vanadium selenide (VSe2), 2D sheet, using the MoSe2 cell parameters by HSE06 -> net magnetization 0.33 μB/atom